Computed values

crystal & symmetry & method & E$_f$ [eV/atom] \\
\hline
Ca$_8$CuAg$_2$ & Cm & r²SCAN & -0.06 \\